First-principles data

r2SCAN on r2SCAN+rVV10 geometries gives a surface Mo atom (bonded to H, O and 10 Mo, and to S of the adsorbate; 1.1 Å below the adsorbate-free surface's top heavy atom) beside reacted BuSH (split into C4H9S (on Mo) and H (on Mo)) on Mo(110), with half a layer of O in threefold hollows (2×1) (coverage 0.89 per nm²) (remark: other products may be lower) a ground-state Bader charge of Mo of 0.66 e and a Bader charge of Mo with the core hole (hole charge included) of 0.19 e.